Simulation summary

NbO4Sc in #12 by r²SCAN -> Sc 3d electron count per atom (filled states) 1.1, occupied Sc 3d band center relative to the valence band maximum -2.37 eV, Nb 4d electron count per atom (filled states) 2.5, occupied Nb 4d band center relative to the valence band maximum -3.18 eV, O 2p electron count per atom (filled states) 4.9, occupied O 2p band center relative to the valence band maximum -1.86 eV
CaAgIrF6 in P-31c by r²SCAN -> Ag 4d electron count per atom (filled states) 9.9, occupied Ag 4d band center relative to the valence band maximum -1.55 eV, Ir 5d electron count per atom (filled states) 7.0, occupied Ir 5d band center relative to the valence band maximum -1.86 eV, F 2p electron count per atom (filled states) 5.7, occupied F 2p band center relative to the valence band maximum -5.19 eV
IrNi4Ti in #12 by r²SCAN -> Ti 3d electron count per atom (filled states) 2.9, EF-referenced center of mass of the occupied Ti 3d partial DOS -2.79 eV, Ni 3d electron count per atom (filled states) 8.8, EF-referenced center of mass of the occupied Ni 3d partial DOS -2.08 eV, Ir 5d electron count per atom (filled states) 8.0, EF-referenced center of mass of the occupied Ir 5d partial DOS -3.83 eV
Al2CrLi2O8Sb in #8 by r2SCAN+U -> Al 3p electron count per atom (filled states) 0.7, occupied Al 3p band center relative to the valence band maximum -4.61 eV, Cr 3d electron count per atom (filled states) 4.1, occupied Cr 3d band center relative to the valence band maximum -2.02 eV, Sb 5s electron count per atom (filled states) 0.7, occupied Sb 5s band center relative to the valence band maximum -9.04 eV
CaO4Re in #60 by r²SCAN -> Re 5d electron count per atom (filled states) 4.1, occupied Re 5d band center relative to the valence band maximum -6.38 eV, O 2p electron count per atom (filled states) 4.9, occupied O 2p band center relative to the valence band maximum -4.98 eV
RhSiTi in #62 by r²SCAN -> Ti 3d electron count per atom (filled states) 2.9, EF-referenced center of mass of the occupied Ti 3d partial DOS -1.90 eV, Rh 4d electron count per atom (filled states) 8.3, EF-referenced center of mass of the occupied Rh 4d partial DOS -3.45 eV, Si 3p electron count per atom (filled states) 3.0, EF-referenced center of mass of the occupied Si 3p partial DOS -3.77 eV
Au5Zn in #123 by r²SCAN -> Au 5d electron count per atom (filled states) 9.8, EF-referenced center of mass of the occupied Au 5d partial DOS -4.48 eV, Zn 3d electron count per atom (filled states) 10, EF-referenced center of mass of the occupied Zn 3d partial DOS -7.93 eV
NiO12Re2Sr4 in #166 by r2SCAN+U -> Ni 3d electron count per atom (filled states) 8.1, occupied Ni 3d band center relative to the valence band maximum -2.28 eV, Re 5d electron count per atom (filled states) 3.8, occupied Re 5d band center relative to the valence band maximum -5.24 eV, O 2p electron count per atom (filled states) 5.0, occupied O 2p band center relative to the valence band maximum -2.45 eV
Ca2Ga5Pd3 in #72 by r²SCAN -> Pd 4d electron count per atom (filled states) 9.3, EF-referenced center of mass of the occupied Pd 4d partial DOS -3.56 eV, Ga 4s electron count per atom (filled states) 1.2, EF-referenced center of mass of the occupied Ga 4s partial DOS -6.40 eV, Ga 4p electron count per atom (filled states) 2.3, EF-referenced center of mass of the occupied Ga 4p partial DOS -2.95 eV
FFr3H2 in #71 by r2SCAN+rVV10 -> H 1s electron count per atom (filled states) 1.6, occupied H 1s band center relative to the valence band maximum -0.61 eV, F 2p electron count per atom (filled states) 5.8, occupied F 2p band center relative to the valence band maximum -3.37 eV
O3ScY in #74 by r²SCAN -> Y 4d electron count per atom (filled states) 1.2, occupied Y 4d band center relative to the valence band maximum -2.67 eV, Sc 3d electron count per atom (filled states) 1.2, occupied Sc 3d band center relative to the valence band maximum -2.73 eV, O 2p electron count per atom (filled states) 5.0, occupied O 2p band center relative to the valence band maximum -2.09 eV
ordered Cs0.5K1.5MgSn in #6 by r²SCAN -> Cs 5p electron count per atom (filled states) 6.0, occupied Cs 5p band center relative to the valence band maximum -9.78 eV, K 3p electron count per atom (filled states) 6.0, occupied K 3p band center relative to the valence band maximum -15.28 eV, Sn 5s electron count per atom (filled states) 1.7, occupied Sn 5s band center relative to the valence band maximum -6.39 eV
Cd2HgSSe2 in #36 by r2SCAN+rVV10 -> S 3p electron count per atom (filled states) 5.1, occupied S 3p band center relative to the valence band maximum -2.48 eV
Mg8Ga3Ge2 in Cmmm by r²SCAN -> Ga 4s electron count per atom (filled states) 1.6, EF-referenced center of mass of the occupied Ga 4s partial DOS -6.07 eV, Ga 4p electron count per atom (filled states) 3.2, EF-referenced center of mass of the occupied Ga 4p partial DOS -2.49 eV, Ge 4s electron count per atom (filled states) 1.7, EF-referenced center of mass of the occupied Ge 4s partial DOS -8.68 eV
ordered SrIn0.5Ga1.5Al2 in #115 by r²SCAN -> In 5s electron count per atom (filled states) 1.1, EF-referenced center of mass of the occupied In 5s partial DOS -6.13 eV, In 5p electron count per atom (filled states) 2.3, EF-referenced center of mass of the occupied In 5p partial DOS -3.45 eV, Ga 4s electron count per atom (filled states) 1.1, EF-referenced center of mass of the occupied Ga 4s partial DOS -6.80 eV
BaC2MgO6 in #167 by r²SCAN -> Ba 5p electron count per atom (filled states) 6.0, occupied Ba 5p band center relative to the valence band maximum -10.80 eV, C 2p electron count per atom (filled states) 1.4, occupied C 2p band center relative to the valence band maximum -6.15 eV, O 2p electron count per atom (filled states) 4.9, occupied O 2p band center relative to the valence band maximum -3.33 eV
Gd2Si2O7 in P41212 by r²SCAN -> O 2p electron count per atom (filled states) 5.0, occupied O 2p band center relative to the valence band maximum -2.22 eV
Sc3Si2 in #127 by r²SCAN -> Sc 3d electron count per atom (filled states) 1.9, EF-referenced center of mass of the occupied Sc 3d partial DOS -1.60 eV, Si 3p electron count per atom (filled states) 3.3, EF-referenced center of mass of the occupied Si 3p partial DOS -2.73 eV
As2CoMn in #164 by r²SCAN -> As 4p electron count per atom (filled states) 3.8, EF-referenced center of mass of the occupied As 4p partial DOS -3.95 eV
BiCu4Sb3Sr2 in #115 by r²SCAN -> Cu 3d electron count per atom (filled states) 9.8, EF-referenced center of mass of the occupied Cu 3d partial DOS -3.09 eV, Bi 6s electron count per atom (filled states) 1.9, EF-referenced center of mass of the occupied Bi 6s partial DOS -11.24 eV, Bi 6p electron count per atom (filled states) 3.7, EF-referenced center of mass of the occupied Bi 6p partial DOS -3.39 eV
Pt4SbSr2Zn3 in #115 by r²SCAN -> Sb 5p electron count per atom (filled states) 3.8, EF-referenced center of mass of the occupied Sb 5p partial DOS -3.98 eV
Al3Ni5Si2 in #63 by r²SCAN -> Ni 3d electron count per atom (filled states) 8.9, EF-referenced center of mass of the occupied Ni 3d partial DOS -2.54 eV, Al 3p electron count per atom (filled states) 2.3, EF-referenced center of mass of the occupied Al 3p partial DOS -4.43 eV, Si 3p electron count per atom (filled states) 3.0, EF-referenced center of mass of the occupied Si 3p partial DOS -4.49 eV
C10H13NO5Rh in #2 by r2SCAN+rVV10 -> N 2p electron count per atom (filled states) 3.2, occupied N 2p band center relative to the valence band maximum -5.08 eV, H 1s electron count per atom (filled states) 0.6, occupied H 1s band center relative to the valence band maximum -6.51 eV, Rh 4d electron count per atom (filled states) 7.6, occupied Rh 4d band center relative to the valence band maximum -1.66 eV
Co3In16Y4 in #123 by r²SCAN -> Y 4d electron count per atom (filled states) 2.3, EF-referenced center of mass of the occupied Y 4d partial DOS -2.35 eV, Co 3d electron count per atom (filled states) 8.0, EF-referenced center of mass of the occupied Co 3d partial DOS -1.41 eV, In 5s electron count per atom (filled states) 1.1, EF-referenced center of mass of the occupied In 5s partial DOS -5.85 eV